DFT results

crystal & system & method & remark & result \\
\hline
Ga-Zn-O in the amorphous phase (Ga:Zn at. ratio 1:1) & O atom (bonded to 4 Zn; 3.14 Å from the defect) at an O vacancy (charge 0; the missing O was bonded to 2 Ga and 2 Zn; nearest metals Ga at 1.2 Å, Ga at 1.6 Å, Zn at 2.4 Å, Zn at 2.4 Å and Zn at 3.4 Å) & HSE06 on r2SCAN geometries & such values missed their lab check; a learned potential made the glass & quadrupole coupling C_Q of ¹⁷O -1.56 MHz \\
amorphous phase of In-Ga-Zn-O with 3:1:1 cation stoichiometry & O atom (bonded to 2 In and 2 Zn; 3.54 Å from the defect) at interstitial H (charge +1; as a hydroxyl; nearest metals In at 2.3 Å, In at 2.6 Å, In at 2.7 Å, In at 2.9 Å and In at 3.3 Å) & HSE06 on r2SCAN geometries & such values missed their lab check; a learned potential made the glass; includes a lasting rearrangement of the glass & quadrupole coupling C_Q of ¹⁷O 4.18 MHz \\
In-Ga-O in the amorphous phase (In:Ga at. ratio 1:2) & O atom (bonded to 1 In and 3 Ga; 2.62 Å from the defect) at an O vacancy holding two H (charge 0; as two H on metals; the missing O was bonded to 3 Ga; nearest metals Ga at 1.9 Å, Ga at 2.3 Å, Ga at 2.4 Å, Ga at 2.9 Å and Ga at 3.0 Å) & HSE06 on r2SCAN geometries & such values missed their lab check; a learned potential made the glass & quadrupole coupling C_Q of ¹⁷O 3.19 MHz \\
amorphous phase of In-Ga-Zn-O with 2:1:3 cation stoichiometry & O atom (bonded to 1 In, 1 Ga and 2 Zn; 3.03 Å from the defect) at an O vacancy holding two H (charge +2; as one H on metal and a hydroxyl; the missing O was bonded to 2 In and 2 Zn; nearest metals In at 2.1 Å, In at 2.2 Å, Zn at 2.6 Å, Zn at 3.1 Å and Zn at 3.2 Å) & HSE06 on r2SCAN geometries & such values missed their lab check; a learned potential made the glass & quadrupole coupling C_Q of ¹⁷O 2.16 MHz \\
Ga-Zn-O in the amorphous phase (Ga:Zn at. ratio 1:5) & O atom (bonded to 1 Ga and 2 Zn; to 2 Ga and 2 Zn without the defect; 2.26 Å from the defect) at an O vacancy holding one H (charge +1; as H on metal; the missing O was bonded to 1 Ga and 3 Zn; nearest metals Zn at 1.9 Å, Ga at 2.0 Å, Zn at 2.0 Å, Zn at 2.4 Å and Zn at 3.1 Å) & HSE06 on r2SCAN geometries & such values missed their lab check; a learned potential made the glass & quadrupole coupling C_Q of ¹⁷O 3.97 MHz \\
In-Zn-O in the amorphous phase (In:Zn at. ratio 1:5) & O atom (bonded to 1 In and 3 Zn; 2.99 Å from the defect) at interstitial H (charge +1; as a hydroxyl; nearest metals Zn at 2.3 Å, Zn at 2.3 Å, Zn at 2.6 Å, Zn at 2.6 Å and Zn at 2.7 Å) & HSE06 on r2SCAN geometries & such values missed their lab check; a learned potential made the glass & quadrupole coupling C_Q of ¹⁷O -1.70 MHz \\
amorphous phase of In-Ga-Zn-O with 2:3:1 cation stoichiometry & O atom (neighbours Ga at 1.86 Å (which has 5 O), Ga at 1.91 Å (5 O), Zn at 2.03 Å (4 O); 2.8 Å from the defect) at an O vacancy holding one H (charge +1; as H on metal; the missing O was bonded to 1 In, 1 Ga and 1 Zn; nearest metals In at 1.7 Å, Zn at 2.1 Å, Ga at 2.4 Å, In at 3.2 Å and In at 3.4 Å) & HSE06 on r2SCAN geometries & such values missed their lab check; a learned potential made the glass; includes a lasting rearrangement of the glass & quadrupole coupling C_Q of ¹⁷O 6.86 MHz; field-gradient asymmetry η 0.35 \\
Ga-Zn-O in the amorphous phase (Ga:Zn at. ratio 2:1) & O atom (bonded to 1 Ga and 3 Zn; 3.76 Å from the defect) at interstitial H (charge -1; as H on metal; nearest metals Ga at 1.5 Å, Ga at 3.3 Å, Zn at 3.3 Å, Ga at 3.3 Å and Ga at 3.4 Å) & r2SCAN meta-GGA & such values missed their lab check; a learned potential made the glass; usually not the lowest form at this charge; includes a lasting rearrangement of the glass & quadrupole coupling C_Q of ¹⁷O -2.02 MHz; field-gradient asymmetry η 0.58 \\